First-principles data

Compound, Case, Theory, Remark, Segregation energy from a substitutional site in bulk Mo (negative if bound) [eV]
S solute at the Σ9(221)[11̄0] STGB in bcc Mo, "most stable interstitial site, one solute atom per 0.89 nm²", r²SCAN, this method missed its lab check, -2.64